First-principles data

Hf2ZrPtSe7Te (Pm) by r2SCAN+D3(BJ) -> ΔE_mix vs. Pm Hf2Zr2Se7Te and Pm Hf2Pt2Se7Te 24.75 meV/atom